{"compound": "trigonal ordered Zn₀.₁₂₅Cd₀.₈₇₅Te", "space_group": "P3m1, #156", "method": "DFT-PBE", "remark": "doubtful: it includes the strain energy of another functional's geometry", "energy of mixing from CdTe and ZnTe in the P63mc structure [meV/atom]": 3.029}